HISS + one-dimensional multiphonon theory with HSE06 coupling run on monoclinic HfO2 (space group P21/c), La on Hf's site, net spin 3 μB at charge +2 and 2 μB at charge +1 (remark: the same atoms are lower as another defect; the host also self-traps holes; from an extrapolated curve; such values missed their lab check badly, and real capture can be far faster) finished: direct multiphonon capture cross-section at 300 K (hole capture at charge +1) = 1.4e-17 cm²
HISS + one-dimensional multiphonon theory with HSE06 coupling run on β-trisilicon tetranitride (space group P63/m), As_Si center, total magnetic moment 1 μB for q = 0 and 0 μB for q = -1, metastable configuration at q = 0 (remark: it has rearranged away from the named sites; one charge is never the lowest (negative U); from an extrapolated curve; other routes probably dominate; near or past the s-wave limit, so it only shows fast capture; such values missed their lab check badly, and real capture can be far faster) finished: direct multiphonon capture cross-section at 300 K (hole capture at charge -1) = 2.6e-16 cm²
r2SCAN + one-dimensional multiphonon theory with HSE06 coupling run on 4H-carborundum, V_Si–P_C pair, C at the h site, Si at the k site, total moment 1 μB for q = -2 and 0 μB for q = -3, metastable geometry for q = -3 (remark: the same atoms are lower as another defect; such values missed their lab check badly, and real capture can be far faster) finished: direct multiphonon capture cross-section at 300 K (electron capture at charge -2) = 1.5e-19 cm²